{"formula": "monoclinic Hf2S3", "sg": "#9", "xc": "DFT (r2SCAN)", "formation energy [eV/atom]": -1.76}
{"formula": "Ti3TeSe3", "sg": "#12", "case": "random alloy", "xc": "r2SCAN+rVV10", "formation energy [eV/atom]": -1.23}
{"formula": "ZrRhxCo1−xP (x = 0.5)", "sg": "#62", "case": "random alloy", "xc": "DFT (r2SCAN)", "formation energy [eV/atom]": -1.25}
{"formula": "NaVO2(IO3)2·H2O", "sg": "P21", "xc": "r2SCAN+rVV10", "formation energy [eV/atom]": -1.21}
{"formula": "ZrxHf1−xO2 (x = 0.625)", "sg": "#14", "case": "random alloy", "xc": "DFT (r2SCAN)", "formation energy [eV/atom]": -3.76}
{"formula": "monoclinic VIn2F6", "sg": "#14", "xc": "DFT (r2SCAN)", "formation energy [eV/atom]": -2.62}
{"formula": "HfxSm1−xN (x = 0.733)", "sg": "#225", "case": "random alloy", "xc": "DFT (r2SCAN)", "formation energy [eV/atom]": -1.82}
{"formula": "wurtzite-stannite MgCu2SiS4", "xc": "DFT (r2SCAN)", "formation energy [eV/atom]": -0.85}
{"formula": "orthorhombic CrNbP", "sg": "#62", "xc": "DFT (r2SCAN)", "formation energy [eV/atom]": -0.76}
{"formula": "tetragonal Zr2SiAsSe2", "sg": "#115", "xc": "r2SCAN+rVV10", "formation energy [eV/atom]": -1.23}
{"formula": "cubic ordered Mg0.25Hg0.75Te", "sg": "#215", "xc": "r2SCAN+rVV10", "formation energy [eV/atom]": -0.36}
{"formula": "tetragonal RuMnSe2", "sg": "#115", "xc": "r2SCAN+rVV10", "formation energy [eV/atom]": -0.36}